DFT results

At the LAK on r2SCAN geometries level, an O atom (of a hydroxyl; neighbours Zn at 1.93 Å (which has 4 O), Zn at 1.98 Å (5 O); H at 0.973 Å; 0.97 Å from the defect) at interstitial H (charge -1; as a hydroxyl; nearest metals Zn at 2.4 Å, Zn at 2.6 Å, In at 2.8 Å, Zn at 3.2 Å and In at 3.3 Å) in a-InGaZnO4 at a low density of 5.53 g/cm³ (remark: such values missed their lab check; a learned potential made the glass; metals trap two of the electrons, and in HSE06 such forms are almost never as stable as charge +1) shows a ¹⁷O C_Q of -6.36 MHz and a quadrupolar asymmetry parameter ηQ of 0.61.